First-principles data

Li2ZnGeSe4 in Pc
functional: r2SCAN meta-GGA
avg. on-site spring constant k of Li: 42 N/m
avg. on-site spring constant k of Zn: 96 N/m
avg. on-site spring constant k of Ge: 220 N/m
avg. on-site spring constant k of Se: 121 N/m

monoclinic GaC4N2H4Cl3 in C2/c, No. 15
functional: r²SCAN+rVV10
avg. on-site spring constant k of Ga: 220 N/m
avg. on-site spring constant k of C: 828 N/m
avg. on-site spring constant k of N: 658 N/m
avg. on-site spring constant k of H: 234 N/m
avg. on-site spring constant k of Cl: 88 N/m

orthorhombic Tl2Au4S3 (thallium gold sulfide) in Pmmn, No. 59
functional: r2SCAN meta-GGA
avg. on-site spring constant k of Tl: 28 N/m
avg. on-site spring constant k of Au: 122 N/m
avg. on-site spring constant k of S: 159 N/m

VBe12 in I4/mmm
functional: r2SCAN meta-GGA
avg. on-site spring constant k of V: 197 N/m
avg. on-site spring constant k of Be: 162 N/m

monoclinic vanadium trioxide
functional: r²SCAN+U
avg. on-site spring constant k of V: 289 N/m
avg. on-site spring constant k of O: 213 N/m

orthorhombic ordered Ga0.2Al0.8P in Imm2, No. 44
functional: r2SCAN meta-GGA
avg. on-site spring constant k of Ga: 166 N/m
avg. on-site spring constant k of Al: 181 N/m
avg. on-site spring constant k of P: 200 N/m

triclinic La3(BO3)S3 in P-1, No. 2
functional: r2SCAN meta-GGA
avg. on-site spring constant k of La: 144 N/m
avg. on-site spring constant k of B: 601 N/m
avg. on-site spring constant k of O: 287 N/m
avg. on-site spring constant k of S: 92 N/m

orthorhombic Na2Zn2Si2O7 in Ama2, No. 40
functional: r2SCAN meta-GGA
avg. on-site spring constant k of Na: 51 N/m
avg. on-site spring constant k of Zn: 193 N/m
avg. on-site spring constant k of Si: 742 N/m
avg. on-site spring constant k of O: 305 N/m